Simulation summary

When LaOsSi<sub>3</sub> (lanthanum osmium silicide) (I4mm) is calculated with optB88-vdW, the DOS within ~0.2 eV of E<sub>F</sub> is 0.361 states/eV per atom.

When BaAu<sub>2</sub>P<sub>2</sub> (barium gold phosphide) (I4/mmm) is calculated with DFT (PBEsol), the DOS within ~0.2 eV of E<sub>F</sub> is 0.226 states/eV per atom.

When Zr3TaN (Pm-3m) is calculated with LDA (VWN), the DOS within ~0.2 eV of E<sub>F</sub> is 0.620 states/eV per atom.

When the Sc-Ti-Ir compound Sc<sub>2</sub>Ti<sub>3</sub>Ir (R-3m) is calculated with DFT (PBEsol), the DOS within ~0.2 eV of E<sub>F</sub> is 1.822 states/eV per atom, the spin polarisation near the Fermi level is 5.55 %, the VRH shear modulus G is 33.35 GPa, the Young's modulus (Voigt–Reuss–Hill average) is 91.32 GPa, the C<sub>11</sub> is 153.2 GPa and the C<sub>12</sub> is 93.73 GPa.

We ran DFT-LDA on ZrNbRe2 (No. 123) (shear strain of +3.38% between the [100] and [001] directions) and found that its DOS within ~0.2 eV of E<sub>F</sub> is 0.590 states/eV per atom, its average electron speed at the Fermi level is 5.476 10⁵ m/s, its strain energy is 5.856 meV/atom and its shearing stress is 3.417 GPa.

When the V-Ir-Ga compound V<sub>2</sub>Ir<sub>3</sub>Ga (P4/mmm) is calculated with r²SCAN+SOC, the DOS within ~0.2 eV of E<sub>F</sub> is 0.798 states/eV per atom.

We ran DFT (PBEsol) on K<sub>2</sub>CrO<sub>2</sub> (potassium chromium oxide) (P-3m1) and found that its DOS within ~0.2 eV of E<sub>F</sub> is 0.282 states/eV per atom, its spin polarisation near the Fermi level is 40.40 % and its largest single-site spin moment (m<sub>max</sub>) is 2.589 μB.

When the Hf-Nb-Zn compound HfNbZn<sub>2</sub> (Fm-3m) is calculated with HSE06 hybrid DFT, the DOS within ~0.2 eV of E<sub>F</sub> is 0.781 states/eV per atom and the average electron speed at the Fermi level is 3.095 10⁵ m/s.

When the Co-Ir-Ag compound CoIrAg (I4mm) is calculated with DFT-LDA, the DOS within ~0.2 eV of E<sub>F</sub> is 1.243 states/eV per atom, the average electron speed at the Fermi level is 2.565 10⁵ m/s, the spin polarisation near the Fermi level is 6.86 % and the largest single-site spin moment (m<sub>max</sub>) is 0.836 μB.

We ran SCAN on SrRuP (strontium ruthenium phosphide) (P4/nmm) (ε<sub>biax</sub> = -1.6% in the (001) plane) and found that its DOS within ~0.2 eV of E<sub>F</sub> is 0.501 states/eV per atom.

We ran r2SCAN meta-GGA on the Ti-Pd compound Ti<sub>8</sub>Pd (I4/mmm) and found that its DOS within ~0.2 eV of E<sub>F</sub> is 1.691 states/eV per atom.

When YPt3Ga4 (P4/mmm) is calculated with r²SCAN-L, the DOS within ~0.2 eV of E<sub>F</sub> is 0.465 states/eV per atom.

When BePbPAs (I2<sub>1</sub>2<sub>1</sub>2<sub>1</sub>) (constrained to the BeSnPAs lattice) is calculated with DFT-LDA, the DOS within ~0.2 eV of E<sub>F</sub> is 0.039 states/eV per atom.

We ran r²SCAN+rVV10+SOC on Hf<sub>5</sub>BN<sub>4</sub> (I4/m) (at p = 1.5 GPa) and found that its DOS within ~0.2 eV of E<sub>F</sub> is 0.241 states/eV per atom.

When AlZr2Au3 (P4/mmm) is calculated with DFT-LDA (remark: doubtful), the DOS within ~0.2 eV of E<sub>F</sub> is 0.726 states/eV per atom.

When the Y-Co-In compound YCoIn<sub>2</sub> (Cmcm) is calculated with SG4, the DOS within ~0.2 eV of E<sub>F</sub> is 0.777 states/eV per atom.